Task: estimate the r2SCAN meta-GGA result for neutral antisite antimony on the arsenic sublattice in PtSbAs in P2_13, cubic (48-atom cell, μ_i = μ_i(pure element)).
Answer: defect formation energy 0.30 eV

Task: estimate the PET-OMAD-S (machine-learned potential) result for the neutral zirconium self-interstitial in HfZrTiTe6 in P3m1, trigonal (36-atom cell, μ_i = μ_i(pure element)) (remark: doubtful: it includes the strain energy of another functional's geometry).
Answer: defect formation energy -1.19 eV